First-principles data

La1 Sr1 (P-3) by r2SCAN → volume 47 Å³/atom
Fe3 Ga1 O6 (P3) by HSE06 → volume 10 Å³/atom
Al1 La1 O4 Sr1 (I4mm), NSP calculation by r2SCAN → volume 13 Å³/atom
O6 Te1 Ti2 (P2$_1$) by r²SCAN+rVV10 → volume 12 Å³/atom
Al1 Bi1 Sc2 Te5 (Pm) by r²SCAN+rVV10 → volume 31 Å³/atom
Fe4 Ga1 Pt3 (I4/mmm) by r2SCAN → volume 14 Å³/atom
Fe6Al9Ge (P4mm) by PBEsol → volume 12 Å³/atom
Fe3 Ge1 Sc1 Zr1 (P6$_3$mc) by r2SCAN → volume 15 Å³/atom
Co1 Pd2 Ti1 (P4/mmm) by r2SCAN → volume 14 Å³/atom
Ga1 P1 Sc2 (Cmcm) by r2SCAN → volume 19 Å³/atom
Se5 Sn2 Sr1 (Pna2$_1$) by r2SCAN → volume 29 Å³/atom
C2 Co2 La1 Y1 (Cm) by r2SCAN → volume 17 Å³/atom
Ba3 Ir1 O6 (P2$_1$/c) by r2SCAN → volume 17 Å³/atom
O1 S1 Zn2 (P3) by r²SCAN+rVV10 → volume 15 Å³/atom
Co2 Ni1 (P-3m1) by r2SCAN → volume 11 Å³/atom
CsPbSn (I-42m) by r2SCAN → volume 48 Å³/atom